Computed values

When lanthanum orthotantalate (LaTaO4) (space group P-4m2) is calculated with DFT-PBE, the density is 8.306 g/cm³, the mean distance to the nearest neighbour is 2.167 Å, the lattice constant a is 3.642 Å, the lattice constant c is 5.785 Å and the mean distance from the La site to its 4 nearest neighbours is 2.296 Å. We ran DFT-PBEsol on Ta4WTiC6 (space group P3m1) and found that its volume is 10.7 Å³ per atom. When LiHgPO4 (space group Pnma) is calculated with DFT-r2SCAN, the calculated band gap is 2.09 eV. We ran DFT (LDA) on GaAlN2 (space group P3m1) and found that its calculated smallest direct gap is 2.740 eV. When TiW (space group Cmmm) is calculated with DFT-PBE, the longest distance from Ti to its first shell of neighbours is 2.771 Å. We ran PET-OMAD-S (machine-learned potential) on Sc3InAl2N6 (space group Cm) and found that its bulk modulus is 152 GPa. When Cs2NaAuCl6 (space group I4/mmm) is calculated with PBE+D3(BJ), the electron effective mass is 1.43 electron masses. When Pt4S3Se3Te2 (space group Pm) (+1.6% uniaxial strain along [010]) is calculated with DFT-PBEsol, the volume is 20.5 Å³ per atom. When PdNiGeSi (space group P21/m) is calculated with DFT-PBE, the lattice constant a is 5.488 Å, the lattice constant b is 3.449 Å, the lattice constant c is 6.114 Å, the density is 7.628 g/cm³, the mean distance to the nearest neighbour is 2.385 Å and the β of the conventional cell is 90.31 °. We ran DFT-PBEsol on SiSn (space group Imm2) (biaxial ε_∥ = +2.4%, (001) plane) and found that its energy relative to the unstrained cell is 8.994 meV/atom and its mean in-plane stress, positive in tension is 2.173 GPa. When Li2TaVO6 (space group R-3) (keeping the Li2TaAsO6 lattice) is calculated with MACE-MPA-0+D3(BJ) (machine-learned potential), the elastic constant C44 is 114.5 GPa. We ran DFT-PBEsol on WSiC2 (space group P3m1) and found that its elastic constant C33 is 528.2 GPa, its elastic constant C44 is 38.75 GPa, its Poisson's ratio (Hill average) is 0.353, its longitudinal speed of sound in a polycrystal is 6.381 km/s, its transverse speed of sound in a polycrystal is 3.040 km/s and its elastic Debye temperature is 452.4 K. We ran DFT-PBEsol on CuInSnO4 (space group Pmc21) and found that its lattice constant a is 3.195 Å, its lattice constant b is 9.703 Å, its lattice constant c is 5.369 Å, its density is 7.204 g/cm³ and its mean distance to the nearest neighbour is 2.109 Å. When ZrWSi4 (space group P2) is calculated with DFT-r2SCAN, the density of states within about 0.4 eV of the Fermi level is 0.251 states/eV per atom. We ran SevenNet-l3i5 (machine-learned potential) on ScTaInC (space group P-3m1) (P3m1 order with 0% unlike pairs) and found that its volume is 17.0 Å³ per atom. When CsRbZrF6 (space group P-3m1) (+1.5% axial strain in the [1-100] direction) is calculated with DFT-r2SCAN (remark: doubtful), the electron effective mass is 4.22 electron masses. We ran PET-OMat-S (machine-learned potential) on SnSi5C6 (space group P3m1) and found that its elastic constant C44 is 135.2 GPa. We ran DFT-PBEsol on columbium carbide (NbC) (space group F-43m) and found that its elastic constant C44 is 73.62 GPa. We ran DFT (LDA) on Al8P4Sb3As (space group R3m) (biaxial ε_∥ = -3%, (0001) plane) (remark: doubtful: the gap is so narrow that the bands may be crossed or inverted) and found that its calculated band gap is 0.11 eV. When LaCeH6 (space group R-3m) (biaxial ε_∥ = -3.6%, (11-20) plane) is calculated with DFT-PBEsol, the calculated band gap is 0.00 eV. We ran MACE-MPA-0 (machine-learned potential) on RuCoPdNi (space group Pmmm) and found that its formation energy is 0.21 eV per atom. We ran r2SCAN+D3(BJ) on WMo3S2Se6 (space group Cm) (remark: doubtful) and found that its electron effective mass is 0.60 electron masses. In experiments on Mo (Im-3m), the shear modulus is 123 GPa (bcc), the Young's modulus is 330 GPa (bcc, 293 K), the C11 is 460 GPa (bcc, single crystal, 298 K) and the C12 is 176 GPa (bcc). When molybdenum (Mo) (space group Im-3m) is calculated with PBE+D3(BJ)-ATM+SOC, the density of states within about 0.2 eV of the Fermi level is 0.610 states/eV per atom, the mean Fermi velocity is 7.992 10⁵ m/s, the shear modulus (Hill average) is 127.6 GPa, the Young's modulus (Hill average) is 331.6 GPa, the elastic constant C11 is 488.2 GPa and the elastic constant C12 is 169.1 GPa. When BaHfSe2 (space group R3m) is calculated with MACE-MPA-0 (machine-learned potential) (remark: without LO-TO splitting), the highest zone-center phonon is 184 cm⁻¹. When W5Ta (space group Cmmm) is calculated with MACE-MPA-0 (machine-learned potential), the shear modulus (Hill average) is 132.9 GPa and the Young's modulus (Hill average) is 353.6 GPa. When Pb3ZrSn2O9 (space group Cmmm) is calculated with DFT-r2SCAN, the volume is 13.9 Å³ per atom. When AuCuSn8 (space group C222) is calculated with DFT-r2SCAN (remark: doubtful), the density of states within about 0.2 eV of the Fermi level is 0.423 states/eV per atom. When RuCo2Ni2Si10 (space group I4mm) is calculated with PW91, the density of states within about 0.4 eV of the Fermi level is 0.290 states/eV per atom. We ran DFT-PBE on LaYAl2O6 (space group I-42m) (remark: doubtful: it includes the strain energy of another functional's geometry) and found that its formation energy is -3.23 eV per atom. We ran DFT-PBEsol on Ti2GaAl (space group Cmmm) (biaxial ε_∥ = -0.75%, (100) plane) (remark: doubtful) and found that its longest distance from Ga to its first shell of neighbours is 2.799 Å. We ran DFT-r2SCAN on TiWRuAl2 (space group I4mm) and found that its lattice constant a is 3.118 Å, its lattice constant c is 15.18 Å, its density is 8.700 g/cm³, its mean distance to the nearest neighbour is 2.633 Å, its shortest distance from W to its first shell of neighbours is 2.669 Å and its longest distance from W to its first shell of neighbours is 3.196 Å. When AgSn (space group P63/mmc) is calculated with DFT-PBEsol (remark: without LO-TO splitting), the highest zone-center phonon is 192 cm⁻¹.